1. Ta2VMoC2 (P3m1), neutral interstitial C (C_{i}), 24-atom cell: DFT-HSE06 density of states within about 0.4 eV of the Fermi level 0.340 states/eV per atom
2. Ti2Mo4Si5 (C2/c), neutral Ti on the Si site (TiSi) (next to 4 Mo, 2 Si and 4 Ti), 44-atom cell: DFT-HSE06 density of states within about 0.4 eV of the Fermi level 0.441 states/eV per atom
3. α-SnO (P4/nmm), P replacing Sn (PSn), 1 in 16: rev-vdW-DF2 density of states within about 0.4 eV of the Fermi level 0.094 states/eV per atom
4. ordered TiNiGe0.75Si1.25 (Pm), Pt replacing Ni (PtNi) (site 1 of 4), 1 in 8: DFT-r2SCAN density of states within about 0.4 eV of the Fermi level 0.603 states/eV per atom
5. Hf4InSn (P4/mcc): DFT-r2SCAN density of states within about 0.4 eV of the Fermi level 0.664 states/eV per atom
6. La2Pt2In (P4/mbm), Pb substituting for In, 1 in 6: DFT-r2SCAN density of states within about 0.4 eV of the Fermi level 0.588 states/eV per atom
7. PdNiGe (P4/nmm), Pb replacing Pd (PbPd), 1 in 8: LAK density of states within about 0.4 eV of the Fermi level 0.389 states/eV per atom
8. NbMo3As6 (Cm), neutral Nb on the Mo site (NbMo) (next to 6 As), 30-atom cell: DFT-HSE06 density of states within about 0.4 eV of the Fermi level 0.325 states/eV per atom
9. CrTi2ZrN4 (R3m), O replacing N (ON) (next to 3 Cr and 3 Ti), 1 in 16: DFT-r2SCAN density of states within about 0.4 eV of the Fermi level 0.335 states/eV per atom, spin polarisation near the Fermi level -5.20 %, net spin moment of the cell 8.938 μB, largest spin moment on one atom 2.385 μB
10. delafossite PdCoO2, Ca replacing Co (CaCo), 1 in 7: r²SCAN+rVV10 (remark: doubtful) density of states within about 0.4 eV of the Fermi level 0.351 states/eV per atom
11. LaNiAgSi2 (P4/nmm), neutral vacancy on the Ag sublattice (VAg), 30-atom cell: r²SCAN+rVV10 density of states within about 0.4 eV of the Fermi level 0.395 states/eV per atom
12. Rh2NiInB (P2/m), Se replacing B (SeB), 1 in 6: DFT-r2SCAN density of states within about 0.4 eV of the Fermi level 0.466 states/eV per atom
13. Ti11PbAu4 (Immm), close pair: DFT-PBEsol density of states within about 0.4 eV of the Fermi level 1.065 states/eV per atom
14. InBi4Te7 (P-3m1), neutral Te-on-Bi antisite (site 1 of 2), 36-atom cell: rVV10 (remark: doubtful: the average over energy may be far from the value at the Fermi level itself, and can even change the other way) density of states within about 0.4 eV of the Fermi level 0.267 states/eV per atom
15. beta-LiPb: MS0 density of states within about 0.4 eV of the Fermi level 0.317 states/eV per atom
16. Mg2ScPd2 (P-3m1), Ag replacing Mg (AgMg), 1 in 12: DFT-r2SCAN density of states within about 0.4 eV of the Fermi level 0.506 states/eV per atom
17. TiCo2Al5 (I4/mmm), neutral Al vacancy (13-fold site), 32-atom cell: DFT-PBEsol density of states within about 0.4 eV of the Fermi level 0.609 states/eV per atom
18. Hf2ZrTaS8 (P2/m), neutral Zr on the Hf site (ZrHf) (site 1 of 2), 24-atom cell: HSE06+D3(BJ) density of states within about 0.4 eV of the Fermi level 0.216 states/eV per atom
19. MgCu9Sn2 (R-3m), Zn substituting for Cu (site 1 of 3), 3.7% Zn: DFT-r2SCAN density of states within about 0.4 eV of the Fermi level 0.315 states/eV per atom
20. WC-type MoN, La replacing Mo (LaMo), 5.56% La: DFT-HSE06 (remark: doubtful: the cell isn't fully relaxed) density of states within about 0.4 eV of the Fermi level 0.338 states/eV per atom
21. Ca5InSi2 (Fmmm), neutral vacancy on the Ca sublattice (VCa) (7-fold site), 32-atom cell: DFT-PBEsol (remark: doubtful: the average over energy may be far from the value at the Fermi level itself, and can even change the other way) density of states within about 0.4 eV of the Fermi level 0.676 states/eV per atom
22. Mo5CuAl2 (P-4m2): HSEsol density of states within about 0.4 eV of the Fermi level 0.432 states/eV per atom
23. Au5Sn (R32), Sb substituting for Au (next to 9 Au and 3 Sn), 1 in 20: DFT-PBEsol (remark: doubtful) density of states within about 0.4 eV of the Fermi level 0.284 states/eV per atom
24. Mg4Au5Cu (P4/mmm): SOGGA density of states within about 0.4 eV of the Fermi level 0.276 states/eV per atom
25. Sn5Ge5Si2 (Cm): DFT-PBEsol (remark: doubtful: it relaxed to a cell whose proportions differ from the given one's by over 8%) density of states within about 0.4 eV of the Fermi level 0.107 states/eV per atom
26. La2Zn3MnGe4 (P-4m2), neutral Mn interstitial, 30-atom cell: DFT-HSE06 density of states within about 0.4 eV of the Fermi level 0.244 states/eV per atom, spin polarisation near the Fermi level -34.11 %, net spin moment of the cell 14.58 μB, largest spin moment on one atom 4.192 μB
27. Ir6Zn5Ge (Cmmm): HSEsol density of states within about 0.4 eV of the Fermi level 0.248 states/eV per atom
28. La2IrSn8 (Cmmm): DFT-HSE06 density of states within about 0.4 eV of the Fermi level 0.343 states/eV per atom
29. V5FeC2 (Pmn21): DFT-PBEsol density of states within about 0.4 eV of the Fermi level 0.930 states/eV per atom, energy of mixing from V3C and Fe3C in the Pnma structure -15.22 meV/atom
30. Ni3PdAu2Zn2 (Fmmm): DFT-PBEsol density of states within about 0.4 eV of the Fermi level 0.994 states/eV per atom, spin polarisation near the Fermi level -27.16 %, shear modulus (Hill average) 60.85 GPa, Young's modulus (Hill average) 164.2 GPa, highest zone-centre vibration of the computed cell 255.0 cm⁻¹, largest spin moment on one atom 0.302 μB
31. YCoRuGe2 (I-4m2), As replacing Ge (AsGe), 10% As: DFT-HSE06 density of states within about 0.4 eV of the Fermi level 0.294 states/eV per atom
32. Mg2IrCu3 (R-3m), neutral Cu vacancy, 24-atom cell: DFT-r2SCAN density of states within about 0.4 eV of the Fermi level 0.426 states/eV per atom